Computed values

Crystal  Space group  Method  Calculated minimum vertical band gap [eV]
K3TeF  Pm-3m  GW (G0W0@LDA)  3.990